Within r2SCAN, rhombohedral Y8BTe4S3 (R-3m, No. 166) is found to have an a of 8.122 angstrom and a c-axis length of 20.95 angstrom.
trigonal Sn3PtS6Se2 (P3m1, No. 156) was studied in r2SCAN+D3(BJ), where its a equals 3.669 angstrom and its c-axis length equals 23.51 angstrom.